Formula, Space group, Method, Remark, Net moment [μB/atom], measured
MnPt8, I4/mmm, r2SCAN, -, 0.6, -
MoTi2Ge2, "P4/mbm, No. 127", r2SCAN, -, 0.0, -
SnSb2Te3, "P3m1, No. 156", r2SCAN, -, 0.0, -
ZrRa2S4, "I4/mmm, No. 139", r2SCAN+rVV10, -, 0.0, -
InNaCs2F6, "Fm-3m, No. 225", r2SCAN, -, 0.0, -
Pt2Sm2O7, "Fd-3m, No. 227", r2SCAN, 4f moments left out, 0.0, -
SmNaS2, "R-3m, No. 166", r2SCAN, 4f moments left out, 0.0, -
CaAl2Si2-type Mg2BaAs2, "P-3m1, No. 164", r2SCAN+rVV10, -, 0.0, -
Zn3MgSr3, "Imm2, No. 44", r2SCAN, -, 0.0, -
Ge3Te4, "Pnma, No. 62", r2SCAN, -, 0.0, -
Li4Ni3FeP4O16, "Pm, No. 6", r2SCAN+U, -, 0.1, -
KGe2N3, "Cmc2_1, No. 36", HSE06, -, 0.0, -
PtAgF6, "P-1, No. 2", r2SCAN, -, 0.1, -
Ga2Mg3La, "C2/m, No. 12", r2SCAN, -, 0.0, -
Co2Fe2SmB, "Cmm2, No. 35", r2SCAN, 4f moments left out, 0.0, Co2Fe2SmB (P6/mmm): saturation moment per atom 1 μB
SnIn6, "R-3, No. 148", r2SCAN, -, 0.0, -